Simulation summary

Formula, Space group, System, Theory, D(E) averaged from about 0.4 eV below to about 0.4 eV above EF [states/eV per atom]
Y₅ScSb₆, C2/m, "neutral Sb self-interstitial (Sbᵢ), 36-atom supercell", PBEsol, 0.240
IrRhCuSi, F-43m, "neutral Ir vacancy, 32-atom cell", r2SCAN+SOC, 0.423